With HSE06, we obtain for Cs<sub>2</sub>SnP<sub>2</sub> (space group Ibam) an electron effective mass of 0.24 electron masses.
Calculations on Ca<sub>3</sub>SnTe<sub>4</sub> (space group Pm-3m) with SG4 yield an electron effective mass of 0.08 electron masses.
With PBEsol, we obtain for HgPbSe2 (space group Pmc21) an electron effective mass of 0.45 electron masses.
Calculations on BeCdSn<sub>2</sub>P<sub>4</sub> (space group I-4) with LDA (remark: doubtful) yield an electron effective mass of 0.24 electron masses.
With HSE06, we obtain for KTlLi4Nb2S8 (space group Pm) an electron effective mass of 1.66 electron masses.
With PBEsol, we obtain for BeMg<sub>4</sub>SSe<sub>4</sub> (space group R3m) an electron effective mass of 0.20 electron masses.
Calculations on Na<sub>8</sub>Se<sub>3</sub>O (space group Pm-3m) with LDA yield an electron effective mass of 0.23 electron masses.
Calculations on MgCd2Zn5Te8 (space group P3m1) with AK13 yield an electron effective mass of 0.20 electron masses.
With r²SCAN+D3(BJ), we obtain for Al<sub>2</sub>GaAs<sub>3</sub> (space group R3) an electron effective mass of 0.14 electron masses.
Calculations on Mg<sub>2</sub>Zn<sub>2</sub>Se<sub>3</sub>Te (space group Cm) with PBEsol yield an electron effective mass of 0.43 electron masses.
Calculations on LuAlTa2O8 (space group Imm2) with r²SCAN+D3(BJ) yield an electron effective mass of 0.95 electron masses.
With r2SCAN, we obtain for Sr<sub>2</sub>Al<sub>2</sub>Si<sub>2</sub>PN<sub>5</sub> (space group P1) an electron effective mass of 0.91 electron masses.